DFT results

When Sr dopant on the Pb sublattice at the (100)-plane 180° domain wall in tetragonal PbTiO3 (epitaxially strained to SrTiO3 (a and b fixed), charge state q = 0, defect at fractional coordinates (0, 0, 0) of the non-polar parent cell, one defect per 65 Å² of wall) is calculated with r²SCAN+rVV10, the distance from Sr to its nearest bonded neighbour at the lowest-energy domain-wall site is 2.68 angstrom, the q_Bader(Sr) at the most stable domain-wall site is 1.64 e, the d_min(Sr) in the preferred domain is 2.63 angstrom and the Bader charge of Sr in its preferred domain is 1.64 e.